Computed values

r2SCAN meta-GGA run on ZrSc₆S₈ in #225 finished: bulk modulus K = 95 GPa